Simulation summary

compound; symmetry; functional; result
GaSnZn; No. 107; DFT (r2SCAN); "nearest-neighbour Zn–Ga distance 2.77 Å; nearest-neighbour Zn–Sn distance 3.09 Å"
IrLaMg2; No. 63; DFT (r2SCAN); "nearest-neighbour Mg–Ir distance 2.76 Å; nearest-neighbour La–Ir distance 3.00 Å"
Tl6PuO12; R-3; DFT (r2SCAN); "nearest-neighbour Pu–O distance 2.02 Å; nearest-neighbour Tl–O distance 2.16 Å"
PrAg2In; Fm-3m; DFT (r2SCAN); "nearest-neighbour Ag–In distance 3.09 Å; nearest-neighbour Pr–Ag distance 3.09 Å"